DFT results

W3TaCN3 (Cm, #8) | PET-OMAD-S (machine-learned potential) (remark: without LO-TO splitting) | top optical phonon: 741 cm⁻¹
In4AsN3 (P-43m, #215), +0.75% uniaxial strain along [111] | PBE (remark: without LO-TO splitting) | top optical phonon: 446 cm⁻¹